Task: estimate the r²SCAN+rVV10 result for Cs2Ba17Ti2O20 (space group P4mm).
Answer: formation enthalpy -2.76 eV atom⁻¹

Q: What does DFT (r2SCAN) give for keithconnite (Pd20Te7)?
A: The formation enthalpy is -0.28 eV atom⁻¹.

Q: What does DFT (r2SCAN) give for Be3Ga2O18Si6 (space group P6/mcc, no. 192)?
A: The formation enthalpy is -2.85 eV atom⁻¹.

Task: estimate the r²SCAN+rVV10 result for Ba2C12LaNaPt2Zn2 (space group P-3m1, no. 164).
Answer: formation enthalpy -0.31 eV atom⁻¹